DFT results

With DFT-PBE, we obtain for TaNb3N4 [Pmm2] (remark: doubtful) a static permittivity of 26.7. Calculations on TiZr2SiO8 [Cmm2] with TASK (remark: doubtful) yield a mean electron mass of 3.22 m_e. With DFT-PBEsol, we obtain for WC-type TaC [P-6m2] a density of states within about 0.2 eV of the Fermi level of 0.810 states/eV per atom and a mean Fermi velocity of 3.760 10⁵ m/s. Calculations on GeSi2O6 [C2, No. 5] (-1.5% biaxial strain in the (001) plane) with DFT-PBEsol yield a lattice constant a of 8.530 Å, a lattice constant b of 4.849 Å, a lattice constant c of 5.535 Å, a density of 3.261 g/cm³, a mean distance to the nearest neighbour of 1.638 Å and a shortest distance from Si to its first shell of neighbours of 1.622 Å. With DFT-PBE, we obtain for InGaN2 [P3m1] (+3% biaxial strain in the (11-20) plane, other dimensions held) an energy relative to the unstrained cell of 23.98 meV/atom and a mean in-plane stress, positive in tension of 8.781 GPa. With DFT-PBE, we obtain for ferroselite (iron diselenide) (-1% biaxial strain in the (010) plane) a lowest optical phonon at the zone centre (negative if imaginary) of 145.8 cm⁻¹. Calculations on ordered Ga0.75Al0.25As0.75Sb0.25 [Cm, No. 8] (+1.6% uniaxial strain along [001], other dimensions held) with DFT-r2SCAN yield a hole mass (harmonic mean over directions) of 0.121 m_e, an energy relative to the unstrained cell of 2.403 meV/atom and a uniaxial stress, positive in tension of 2.045 GPa. Calculations on In3Au5Se4 [C2/m] with LAK (remark: doubtful: it includes the strain energy of another functional's geometry) yield an energy of formation of -0.19 eV/atom. Calculations on a sheet of SnIn2Se2Te2 with DFT-HSE06 yield a computed band gap of 0.00 eV. Calculations on HfHg2 [Fd-3m, No. 227] with DFT (LDA) yield a density of states within about 0.2 eV of the Fermi level of 1.114 states/eV per atom. With DFT-PBE, we obtain for VW2MoS8 [P3m1] a net moment of 0.07 μB/atom. With PET-OMat-S (machine-learned potential), we obtain for rhombohedral Al4C3 [R-3m] (-1.6% biaxial strain in the (0001) plane) an energy relative to the unstrained cell of 8.276 meV/atom and a mean in-plane stress, positive in tension of -7.273 GPa.